Calculated properties

[r2SCAN+rVV10] a-(SiO₂)₀.₅₈₈(K₂O)₀.₁₇₆(GeO₂)₀.₂₃₅ (remark: a learned potential made the glass): mass density ρm = 2.628 g/cm3, modulus of elasticity = 40.9 GPa, mean number of nearest neighbours around a cation = 4.81, mean bond length = 2.159 Å, formation energy = -2.56 eV per atom